compound & symmetry & lab value & method & result \\
\hline
HfPd$_{2}$Cd & Fm$\bar{3}$m, #225 & - & DFT-r2SCAN & theoretical density 12.13 g/cm3; energy relative to competing phases 26 meV atom⁻¹; cohesive energy 4.55 eV/atom; electronic DOS g(E$_{F}$) 0.52 per eV per atom \\
Cs$_{2}$TeSe$_{3}$ & P2$_{1}$/c, #14 & - & r2SCAN+rVV10 & theoretical density 4.31 g/cm3; energy relative to competing phases 28 meV atom⁻¹; cohesive energy 2.89 eV/atom \\
Bi4GeS4 & P-3m1 & - & r2SCAN+D4 & theoretical density 7.06 g/cm3; energy relative to competing phases 94 meV atom⁻¹; electronic DOS g(E$_{F}$) 0.09 per eV per atom \\
Ti$_{6}$C$_{5}$ & P$\bar{3}$m1, #164 & - & DFT-r2SCAN & theoretical density 4.75 g/cm3; energy relative to competing phases 72 meV atom⁻¹; cohesive energy 6.93 eV/atom; electronic DOS g(E$_{F}$) 0.35 per eV per atom \\
Lu4S3 & R-3m & - & r2SCAN+rVV10 & theoretical density 8.98 g/cm3; energy relative to competing phases 8 meV atom⁻¹; cohesive energy 5.72 eV/atom; electronic DOS g(E$_{F}$) 0.32 per eV per atom \\
V3O7(OH) & P21/m & - & r2SCAN+U & theoretical density 3.40 g/cm3; energy relative to competing phases 32 meV atom⁻¹ \\
GdTaB$_{4}$ & P6/mmm, #191 & - & DFT-r2SCAN & theoretical density 10.09 g/cm3; energy relative to competing phases -29 meV atom⁻¹; cohesive energy 6.84 eV/atom; electronic DOS g(E$_{F}$) 0.13 per eV per atom \\
La2Cu2Sn & P4/mbm & - & DFT-r2SCAN & theoretical density 7.29 g/cm3; energy relative to competing phases 68 meV atom⁻¹; cohesive energy 4.23 eV/atom; electronic DOS g(E$_{F}$) 0.56 per eV per atom \\
CdSn$_{3}$Nb$_{2}$O$_{9}$ & Cm, #8 & - & DFT-r2SCAN & theoretical density 5.70 g/cm3; energy relative to competing phases 89 meV atom⁻¹; cohesive energy 5.29 eV/atom \\
Be$_{2}$Sn$_{2}$As$_{3}$P & C2, #5 & - & r2SCAN+rVV10 & theoretical density 4.96 g/cm3; energy relative to competing phases 2 meV atom⁻¹; cohesive energy 3.69 eV/atom \\
BaW$_{2}$O$_{4}$(AsO$_{4}$)$_{2}$ & P2$_{1}$/c, #14 & - & DFT-r2SCAN & theoretical density 5.66 g/cm3; energy relative to competing phases 19 meV atom⁻¹; cohesive energy 5.48 eV/atom \\
diiodine hexaoxide & P$\bar{1}$, #2 & - & r2SCAN+D4 & theoretical density 5.36 g/cm3; energy relative to competing phases 116 meV atom⁻¹ \\
Na$_{2}$Ni$_{3}$O$_{6}$ & C2/m, #12 & - & r2SCAN+U & theoretical density 4.63 g/cm3; energy relative to competing phases 1 meV atom⁻¹ \\
CaLaFeSbO$_{6}$ & P1, #1 & - & r2SCAN+U & theoretical density 5.94 g/cm3; energy relative to competing phases 21 meV atom⁻¹ \\
Rb$_{2}$Sb$_{3}$Te$_{6}$ & C2/m, #12 & - & r2SCAN+rVV10 & theoretical density 5.11 g/cm3; energy relative to competing phases 36 meV atom⁻¹; cohesive energy 2.72 eV/atom; electronic DOS g(E$_{F}$) 0.48 per eV per atom \\
zinc selenite & Pnma, #62 & ZnSeO3 (β): density = 4.71 g/cm³ & DFT-r2SCAN & theoretical density 5.57 g/cm3; energy relative to competing phases 44 meV atom⁻¹; cohesive energy 3.65 eV/atom \\